First-principles data

Within r2SCAN, a Ga atom (neighbours O at 1.85, 1.94, 1.97, 1.99 and 2.04 Å; nearest metal Ga at 2.84 Å; 4.25 Å from the defect) at an O vacancy holding one H (charge 0; as H on metal; the missing O was bonded to 3 In and 1 Ga; nearest metals Zn at 1.7 Å, Ga at 1.8 Å, In at 2.5 Å, Zn at 2.9 Å and Zn at 3.5 Å) in amorphous indium gallium zinc oxide with an atomic ratio of In:Ga:Zn = 3:1:2 (remark: not checked against measurements; a learned potential made the glass; this method's Ga and In couplings were 30 to 70% too small in two measured radicals; the isotropic part lacks core polarization; this form is never the stable one in HSE06) is found to have an isotropic ⁶⁹Ga hyperfine coupling of 51.9 MHz, a principal ⁶⁹Ga hyperfine value (smallest in size) of 50.0 MHz, a principal ⁶⁹Ga hyperfine value (middle in size) of 50.4 MHz and a principal ⁶⁹Ga hyperfine value (largest in size) of 55.3 MHz.

calcium- and zirconium-codoped wurtzite GaN, with 8.33% and 8.33% of cation sites occupied, respectively (stress-free, one quasi-random Ga40Ca4Zr4N48 cell, uniform polarization reversal through the layered hexagonal structure) was studied in HSE06 on r²SCAN+rVV10 geometries (remark: not checked against measurements), where its switching barrier equals 345.5 meV per formula unit.